formula	system	method	remark	q_Bader(attacked Si) [e]	net atomic charge of the leaving O from Bader analysis [e]	Bader charge of the oxygen from the molecule [e]	Bader charge of the transferred hydrogen [e]
organosilicate glass (SiCOH) with one methyl group to each Si (modelled as Si22C22O33H66)	reaction Si-O + CH3OH → Si-OCH3 + H-O of one molecule with one Si-O bond, at one 1.63 Å bond picked for a low product, with the attacked Si bonded to 4 O, and the leaving O to 2 Si at an angle of 128° to the bond, in the product	r2SCAN+rVV10	the glass is a bond-switching model	3.26	-1.48	-1.40	0.66